DFT results

* hydrogen interstitial defect in amorphous In-Ga-Mg oxide of metal composition In:Ga:Mg = 1:1:1, 154-atom sample no. 1, Fermi level at the conduction band minimum, against ½H2: HISS (remark: a learned potential made the glass; not checked against measurements; includes a lasting rearrangement of the glass) defect formation energy at the lowest-energy site (q = -1, OH beside two trapped electrons) -0.98 eV
* interstitial hydrogen in amorphous tin zinc oxide (Sn:Zn = 1:1), 155-atom sample no. 1, Fermi level at the conduction band minimum, against ½H2: HISS (remark: a learned potential made the glass; not checked against measurements; includes a lasting rearrangement of the glass) defect formation energy at the lowest-energy site (q = -1, OH beside two trapped electrons) -0.53 eV
* interstitial hydrogen in amorphous indium tungsten oxide (In:W = 5:1), 165-atom sample no. 1, Fermi level at the conduction band minimum, against ½H2: HISS (remark: a learned potential made the glass; not checked against measurements; includes a lasting rearrangement of the glass) defect formation energy at the lowest-energy site (q = -1, OH beside two trapped electrons) -0.77 eV
* an O vacancy in amorphous In-Ga-Zn oxide (In:Ga:Zn = 4:1:1), 174-atom sample no. 6, Fermi level at the conduction band minimum, against ½O2: hybrid DFT (HSE06) (remark: a learned potential made the glass; not checked against measurements) E_f at the most stable site (q = +2) 1.41 eV